Simulation summary

Mo_Si in diamond cubic Si (space group Fd-3m, #227) (charge -1, spin 1/2, about D2d symmetry, nucleus: Si with 4 Si at 2.35 to 2.36 Å, 3.87 Å from the atom with the most spin, mean of 4 alike) was studied in r²SCAN on HSE06 geometries (remark: the isotropic part lacks core polarization), where its isotropic part of the ²⁹Si hyperfine tensor equals -39.1 MHz and its ²⁹Si dipolar hyperfine coupling T (A∥ = a_iso + 2T) equals -2.31 MHz.